- amorphous In-Ga oxide (In:Ga = 1:5), O atom (neighbours Ga at 1.85 Å (which has 4 O), Ga at 1.85 Å (4 O), Ga at 1.97 Å (5 O); 2.5 Å from the defect) at an O vacancy (charge 0; the missing O was bonded to 3 Ga; nearest metals Ga at 1.5 Å, Ga at 2.0 Å, Ga at 2.1 Å, In at 3.5 Å and Ga at 3.7 Å), 1 eV broadening, energy scale calibrated to ZnO's measured peak: r2SCAN with half a core hole (remark: such values missed their lab check; a learned potential made the glass) photon energy at which the O K-edge absorption cross section first reaches 0.25 Mb 532.46 eV, E_centroid (O K-edge XAS, 528–548 eV) 539.40 eV, position of the 1st of 3 absorption peaks at the O K edge 534.8 eV, hν at the 2nd of 3 O K-edge absorption maxima 537.0 eV, O K-edge absorption peak energy (3rd of 3 peaks) 541.0 eV
- a-In–Ga–Zn–O with cation ratio In:Ga:Zn = 2:2:1, O atom (neighbours Ga at 1.95 Å (which has 5 O), Zn at 2.09 Å (5 O), In at 2.11 Å (5 O), In at 2.15 Å (6 O)), quenched sample no. 6, free of defects, convolved with a 1 eV broadening function, energies calibrated on the observed peak of ZnO: LAK with a full core hole on r2SCAN geometries (remark: not checked against measurements; a learned potential made the glass) O K-edge absorption intensity at the top of peak 1 of 2 (as a cross section) 1.07 Mb, oxygen K-edge photoabsorption cross section at peak 2 of 2 0.94 Mb
- the gas-phase dissociative ionization e⁻ + RuH(iPr-amd)(CO)2 → Ru(iPr-amd)(CO)2⁺ + H + 2 e⁻, iPr-amd: N,N'-diisopropylacetamidinato: r2SCAN-D4//ωB97X-D3(BJ) (remark: not checked against measurements; a ground state's spin is unsure) 0 K thermochemical limit for the reaction 9.76 eV
- amorphous gallium-zinc oxide (1:1 Ga:Zn), Zn atom (bonded to 4 O at 1.89 to 2.08 Å), non-defective cell, melt-quench realization 3: r2SCAN (remark: such values missed their lab check; a learned potential made the glass; the sign means little, as η is near 1) zinc-67 quadrupolar coupling C_Q 18.2 MHz, quadrupolar asymmetry 0.95
- β-Si3N4(0001) with 6.0 NH2 and 6.0 NH per nm², after adding 1.3 HF per nm², recoil ejection of NH3 from the surface, non-covalently held NH3, kicked as one body along the outward surface normal, N depth 0.64 Å from the topmost atom, 1.50 nm² cell, 0 K: r2SCAN mean N-H bond length within the group before the kick 1.02 angstrom, N-H distance at its nearest contact with the surface (before the kick) 2.05 Å, total Bader charge of the group before recoil 0.04 e, initial Bader charge of the N recoil atom -1.26 e
- [Sc(C2O4)(OH)(H2O)4] (solvent: water), pentagonal bipyramidal, singlet, ligand bound by 2 carboxyl O; ligand, in any protonation state: oxalate: ωB97M-V/SMD//B3LYP-D4 with no outer waters Sc IAO atomic charge 1.38 e, total IAO charge on the oxalate ligand -1.48 e, average IAO charge per water ligand 0.16 e, IAO charge on the hydroxide ligand -0.52 e, IAO charge on the most positive H 0.436 e
- HfO2 (Pca21), Lu on Hf's site, charge +1, spin 1, about C1 symmetry, nucleus: Hf with 7 O at 2.02 to 2.18 Å, 3.13 Å from the atom with the most spin: DD-PBE0 on HSE06 geometries (remark: a lower, rearranged state exists; the electron may be partly the host's own; the isotropic part lacks core polarization) A_iso(¹⁷⁷Hf) -13.7 MHz, ¹⁷⁷Hf dipolar HFC A_dip (A∥ = A_iso + 2A_dip) 0.38 MHz
- the reaction RhCp(CO)2* → Rh(CO)2* + (Cp)* on Rh(211) precovered with 11.2 H per nm², 1.78 nm² cell: RPBE//rev-vdW-DF2 (remark: an adsorbate's ring lies on the surface, and has nearly left its metal; only an estimate, as no saddle converged) intrinsic activation energy of the surface step, from the adsorbed reactant 0.45 eV
- entrance-channel complex of the gas-phase TaH(CH3)3Cl + BH3 → TaH2(CH3)3 + BH2Cl exchange reaction, total electron spin 0: r2SCAN-D4//ωB97X-D3(BJ) (remark: not checked against measurements) ΔH(298 K) relative to separated reactants -193.3 kJ mol⁻¹
- monoclinic ZrO2 (P21/c), F on O's site next to La on Zr's site, charge +1, spin 1/2, on the O site with 3 Zr at a mean 2.09 Å, about C1 symmetry, nucleus: Zr with 7 O at 2.03 to 2.47 Å, 2.06 Å from the atom with the most spin: DD-PBE0 on HSE06 geometries (remark: a lower, rearranged state exists; the isotropic part lacks core polarization) ⁹¹Zr dipolar hyperfine term T (A∥ = a_iso + 2T) 0.81 MHz
- InGaZnO4 (No. 10), complex formed by a W dopant on an In site and interstitial O, with an ordered cation distribution, In sublattice site surrounded by 6 O at 2.19 Å on average, net spin moment 1 μB when the charge is +2 and 0 μB when it is +1, in a metastable geometry when it is +1: HISS (remark: one charge is never the lowest (negative U); such values missed their lab check) Franck–Condon shift dFC in charge state +2, from the geometry of charge state +1 1.56 eV, mean number of phonons emitted (Huang–Rhys factor) on relaxing in charge state +2 from the charge +1 geometry 69, effective phonon frequency ħΩ for charge state +2 in the +2/+1 configuration coordinate diagram 20 meV, Franck–Condon shift dFC in charge state +1, from the geometry of charge state +2 1.55 eV, mean number of phonons emitted (Huang–Rhys factor) on relaxing in charge state +1 from the charge +2 geometry 59, effective phonon frequency ħΩ for charge state +1 in the +2/+1 configuration coordinate diagram 24 meV
- polar orthorhombic (Pca21) HfO2 with La on 6.25% of the cation sites and Ta on 6.25% of the cation sites, clamped to the polar phase's (001) plane at +2% biaxial strain, in its own lowest orientation, one quasi-random Hf28La2Ta2O64 cell: r2SCAN (remark: not checked against measurements) min(apc, bpc, cpc) 5.018 angstrom, intermediate axis length of the pseudocubic unit cell 5.171 angstrom, longest cell edge in the pseudocubic setting 5.379 angstrom
- bare Ta(110), surface Ta atom (bonded to 10 Ta, and to C and O of the adsorbate; level with the adsorbate-free surface's top heavy atom; one of 4 alike) beside the adsorbed product of the step Ru(dmbd)(CO)3 → Ru(dmbd)(CO)2* + CO* (dmbd = 2,3-dimethylbutadiene), coverage 0.81 per nm²: r2SCAN on r2SCAN+rVV10 geometries (remark: the product may have lower forms) Ta Bader charge (ground state) 0.34 e, final-state Bader charge of Ta, including the core-hole charge -0.36 e, difference between the highest and lowest initial-state Ta 4f7/2 shifts of like atoms 0.07 eV
- Si4O5N2 on Si(001), Si atom (bonded to 1 N at 1.74 Å and 3 Si at 2.34 to 2.51 Å; bonded to the added N; 1.1 Å into the Si from the interface) at an O vacancy with added NH (charge 0; 0.2 Å into the amorphous Si4O5N2 from the interface) in a stack: HSE06 ΔSCF (remark: atoms' shifts narrowly missed their lab check; one small model of the interface; the frozen core made Si's shifts 12% too large in test molecules) Si 2p core-level shift relative to the same atom in the defect-free structure -0.42 eV
- TaC (No. 225), Sb dopant on a Ta site: PBEsol on r2SCAN geometries (remark: not checked against measurements) Sb impurity formation energy, referenced to bulk Sb and bulk Ta 6.23 eV
- bixbyite In2O3 (No. 206), complex formed by a Mg dopant on an In site and a W dopant on an In site, charge state +2, on the In site with 6 O neighbors at 2.18 Å and the In site with 6 O neighbors at 2.13–2.23 Å: r2SCAN Bader partial charge q on one oxygen atom lying 1.3 Å from the defect center -1.28 e, Bader partial charge q on one oxygen atom lying 1.4 Å from the defect center -1.17 e, Bader partial charge q on one oxygen atom lying 2.5 Å from the defect center -1.33 e, q_Bader(O) for one atom 2.7 Å from the defect center (lower of 2 distinct values at this distance) -1.32 e, Bader charge on a single O atom at 2.7 Å from the defect centre, the higher of 2 distinct values there -1.19 e, Bader partial charge q on one oxygen atom lying 2.8 Å from the defect center -1.26 e
- the fourth transition state in the aqueous cleavage of the Si-N bond of Si(NH2)F2-N(SiH3)2 (a cluster model of silicon nitride) by HF with H3PO4, 3 further explicit waters, etchant at 1 mol/L, its parts already together, associative path; at this point: Si-N breaks: ωB97M-V/SMD//B3LYP-D4 Si–N(leaving group) Wiberg bond index 0.03, intrinsic atomic orbital partial charge on the central silicon atom 2.00 e, charge of the departing N atom in the intrinsic atomic orbital basis -1.18 e
- Ga_Si near the interface of the SiO2-capped polar faces of GaN, 5.7 Å from the N-face GaN (000-1) interface (interface 2) into the amorphous SiO2, bonded to 4 O: HISS (remark: one site in one model; the same calculation in HSE06 missed its lab check) Et − Ev (0/-1), GaN 0.93 eV
- Si diffusion along the coincidence interface of Cu(111) with Si-terminated 3C-SiC(111), 13:9 heterointerface supercell, azimuthal angle 13.9°, misfit strain of -1.4% and -1.4% accommodated in SiC: RPBE (remark: the same calculation in r2SCAN missed its lab check; an idealized interface) relative energy of substitutional Si, referenced to the most stable Si state there 0.00 eV, energy of the Si–vacancy complex on Cu sites above the most stable Si configuration there 0.93 eV, interstitial or interstitialcy Si defect energy, with the most stable Si state there as zero 1.73 eV
- the gas-phase dissociative electron attachment e⁻ + LaH(OiPr)2 → LaH(OiPr)⁻ + OiPr: ωB97M-V//ωB97X-D3(BJ) (remark: not checked against measurements) 0 K thermochemical limit for the reaction 4.26 eV
- an As vacancy with added 2 H near the interface of Al2O3 on As-terminated GaAs(001), 0.7 Å into the GaAs from interface 1, the upper As-terminated (001) face of GaAs against Al2O3: TASK (remark: one site in one model; the same calculation in HSE06 missed its lab check) Et − Ev (+1/-1), GaAs 0.29 eV
- hexagonal La2O3, Sb dopant on a La site, N↑ − N↓ equivalent to 0 μB at q = +2 and 1 μB at q = +1, higher-lying local minimum at q = +1: HISS (remark: one charge is never the lowest (negative U)) ΔQ in the one-dimensional configuration coordinate diagram (+2/+1) 7.66 amu^½ Å, largest atom displacement on changing charge state, +2/+1 0.85 angstrom
- amorphous In-Ga-Zn oxide (In:Ga:Zn = 2:1:3), Zn atom (bonded to 4 O; to 5 O without the defect; 2.45 Å from the defect) at an O vacancy holding one H (charge +1; as H on metal; the missing O was bonded to 3 In and 1 Zn; nearest metals In at 2.0 Å, In at 2.1 Å, Zn at 2.5 Å, In at 2.6 Å and Zn at 3.2 Å): r2SCAN (remark: not checked against measurements; a learned potential made the glass; without the cell's charged background, about 0.2 eV higher per unit of positive charge; with the core hole its sign may differ) Zn 1s BE shift (initial state only) vs. mean Zn BE of the defect-free film 0.19 eV, Zn 1s binding energy shift without final-state effects, relative to the same atom in the absence of the defect 0.27 eV
- polar Pca2₁ phase of HfO2 with 6.25 cat.% Sc and 6.25 cat.% V, mechanically free, single Hf28Sc2V2O64 SQS, monodomain, long axis as 1, polarization as 3, sign of P taken from the fluorite reference: LDA (remark: not checked against measurements) stiffness matrix element C11 368 GPa, stiffness matrix element C22 394 GPa, stiffness matrix element C33 382 GPa, stiffness matrix element C23 128 GPa, stiffness matrix element C13 107 GPa, stiffness matrix element C12 142 GPa
- zinc-blende AlAs (F-43m), Be on Al's site next to O on As's site, in its lowest form at each charge: DD-r2SCAN (remark: not checked against measurements) lowest principal elastic dipole moment at charge 0 (positive sign: defect expands the lattice) -19.3 eV, second-largest principal component of the elastic dipole tensor for charge state 0 (positive if the defect expands the lattice) -19.3 eV, highest principal component of the elastic dipole tensor, P_max (charge state 0, positive for expansion of the host) -4.6 eV
- bare (0001)-oriented cobalt surface, ordered monolayer of the carboxylic acid C19H38O2 (R-COOH → RCOO* + ½ H2, R = octadecyl), 5.44 × 10¹⁴ molecules/cm², 2 per cell: r2SCAN+rVV10 on rev-vdW-DF2 geometries (remark: this kind of calculation missed its lab check; such changes were mostly too negative) change in work function after coating (Δφ) -1.61 eV
- gaseous BEtCl2, name: dichloro(ethyl)borane: binary-encounter-Bethe (BEB) theory on G0W0 levels//ωB97X-D3(BJ) (remark: not checked against measurements) electron energy at the peak of the ionisation cross section 71 eV
- pristine (110) surface of rutile TiO2, ordered monolayer of the thiol C11H22S (R-SH → RS* + H*, R = undec-10-enyl, H* on a surface anion): rev-vdW-DF2 (remark: this kind of calculation missed its lab check; sensitive to the slab's thickness; at one density or more, not every molecule is bonded to the surface; at one density or more, protons moved, so the layer isn't quite the equation's product) grafting density σ with minimum energy per molecule (σ = 2.61, 3.49 or 5.23) 2.61 molecules/nm²
- rhombohedral Bi2Se3, Ta dopant on a Bi site, under the most favourable growth conditions for the dopant, Δμ_Ta = -1.35 eV and Δμ_Bi = 0 eV relative to the elemental phases: r2SCAN+rVV10 with HSE06 band edges + a hydrogenic model with r2SCAN's band mass (remark: not checked against measurements) defect formation energy ΔHD,q (q = +1, EF = EV) 0.34 eV, defect formation energy ΔHD,q (q = 0, EF = EV) 1.15 eV
- HfZrO4 (No. 7), complex formed by a Ga dopant on a Hf site and a Ta dopant on a Hf site, polar orthorhombic phase, Hf and Zr in alternate (001) planes, charge +1, spin 1/2, about C1 symmetry, nucleus: Zr with 7 O at 2.01 to 2.35 Å, 2.35 Å from the atom with the most spin: r2SCAN on HSE06 geometries (remark: a lower, rearranged state exists; the isotropic part is numerically unsure by about 3 MHz; the isotropic part lacks core polarization; in a test radical the isotropic part was over 25% off the all-electron value) isotropic component of the ⁹¹Zr hyperfine tensor 4.26 MHz
- single C adatom on the Ru(10-10) surface: transition-state theory on RPBE with PBEsol's prefactor (remark: the same calculation in r2SCAN+rVV10 missed its lab check on barriers; the slab's magnetism may be an artefact) hop frequency per pathway in the easiest direction at 25 °C 19 s⁻¹, hop frequency per pathway in the easiest direction at 100 °C 4100 s⁻¹, hop frequency per pathway in the easiest direction at 250 °C 1.8e+06 s⁻¹, hop frequency per pathway in the easiest direction at 400 °C 5.5e+07 s⁻¹
- C (Fd-3m), Li on C's site, charge 0, spin 3/2, about C3v symmetry, nucleus: C with 4 C at 1.53 to 1.55 Å, 2.33 Å from the atom with the most spin, mean of 3 alike: DD-PBE0 on HSE06 geometries A_iso(¹³C) 10.8 MHz, dipolar part of the ¹³C hyperfine interaction, (A∥ − A_iso)/2 2.07 MHz, Voronoi spin population of the atom 0.044 electrons